Simulation summary

Q: What does r²SCAN give for ullmannite-type PdSbSe?
A: The formation enthalpy is -0.4 eV/atom.

Q: What does HSE06 give for Zr3PdC (space group #63)?
A: The formation enthalpy is -0.8 eV/atom.

Q: What does HSE06+D3 give for Tl2Se (space group P31m)?
A: The formation enthalpy is -0.4 eV/atom.
Experiment gives Tl2Se (phase not stated) a formation enthalpy of -94.1 kJ/mol, or -0.325 eV/atom (298.15 K).

Q: What does r²SCAN give for Gd3Sc5O12 (space group Ia-3d)?
A: The formation enthalpy is -3.7 eV/atom.